DFT-r2SCAN predicts that Fe3Ni3Pt2 in Pmmm has a resistivity–mean free path product along the worst axis of 12.3 ×10⁻¹⁶ Ω m² and a transport spin polarization of 59 %. DFT-r2SCAN gives HfTiIr6 in P4/mmm, #123 a resistivity–mean free path product along the worst axis of 9.18 ×10⁻¹⁶ Ω m². DFT-r2SCAN gives Mg5Ni9P7 in P-6, #174 a resistivity–mean free path product along the worst axis of 63.8 ×10⁻¹⁶ Ω m². DFT-r2SCAN predicts that La2RuIrIn4 in Amm2, #38 has a resistivity–mean free path product along the worst axis of 28.7 ×10⁻¹⁶ Ω m².